r2SCAN meta-GGA gives Ba2TiOF6 [Cc] a density of 4.89 g/cm³, an energy above competing phases of 7 meV/atom and a cohesive energy of 5.67 eV/atom.
r2SCAN meta-GGA gives monoclinic Ca2InS2Br3 [C2/m, #12] a calculated band gap of 2.3 eV.
r²SCAN+rVV10 gives Cu2CdSiSe4 [Pmn21] a net moment of 0.0 μB/atom.
DD-RSH-CAM with spin-orbit coupling gives triclinic RbNaP2O6 [P1, #1] a calculated band gap of 10.1 eV.
r2SCAN meta-GGA predicts that hexagonal TiBeSi [P63/mmc, #194] has a phonon-limited resistivity at 300 K along the best direction in r2SCAN of 10.58 μΩ cm, a ratio of the highest to the lowest resistivity by direction in r2SCAN of 1.42, a phonon-limited resistivity at 77 K by Ziman's formula of 0.97 μΩ cm, a rise of the phonon-limited resistivity with temperature at 300 K in r2SCAN of 0.44 % per K, a Drude lifetime of the electrons at 300 K in r2SCAN of 32.7 fs and a plasma energy in r2SCAN of 3.37 eV.
HSE06 hybrid DFT predicts that rhombohedral AlAsF6 [R-3, #148] has a calculated band gap of 6.5 eV.
r²SCAN+rVV10 predicts that rhombohedral Ge3Ir2Se3 [R-3, #148] has an energy of formation of -0.4 eV/atom.
r2SCAN meta-GGA predicts that Li2HF [Pmc21] has a net moment of 0.0 μB/atom.
optB86b-vdW predicts that rhombohedral Ca4(SeO3)Se3 [R3m, #160] has an energy of formation of -2.0 eV/atom.
r2SCAN meta-GGA predicts that monoclinic Ga3Al2SiSb4 [C2, #5] has an energy of formation of -0.1 eV/atom.
G0W0 with spin-orbit coupling gives tetragonal Sr2AsCl [I41/amd, #141] a calculated band gap of 2.5 eV.
HSE06 hybrid DFT predicts that CsScTe2 [P63/mmc] has a calculated least direct gap of 2.19 eV.
HSE06, of the electrons alone, at long wavelengths predicts that fluorite-type MgF2 has a birefringence of 0.000 and a refractive index of 1.420. As measured, MgF2 (P42/mnm) has a size of the birefringence of 0.012 (single crystal, green light, optically positive) and a refractive index of 1.389 (polycrystal, at 587.6 nm).
an independent-particle absorption spectrum (r²SCAN, shifted to HSE06's gap) predicts that CaZnOSe [P63mc] has a birefringence at 589 nm of 0.148, a refractive index at 589 nm of 2.28 and a calculated height of the onset of absorption above the band gap of 0.04 eV.
DFT (PBEsol) predicts that orthorhombic NbFeB3 [Cmcm, #63] has a density of 7.01 g/cm³ and a states at Fermi level of 0.35 per eV per atom.
r2SCAN meta-GGA gives L1₀-ordered AgAu an energy of formation of -0.1 eV/atom. In experiments on Ag0.5Au0.5 (alloy, Fm-3m), the formation enthalpy is -0.95 kcal/mol (solid solution).